Calculated properties

Q: What does PBEsol give for Rh substituting for Be in wurtzite BeO (space group P63mc) (1 in 18) (remark: doubtful: two programs disagree under PBEsol)?
A: The highest spin magnetic moment among all atomic sites is 1.977 μB.

Task: estimate the r2SCAN+rVV10 result for trigonal PbMn₂Cl₆ (lead manganese chloride) (space group P-31m).
Answer: highest spin magnetic moment among all atomic sites 4.578 μB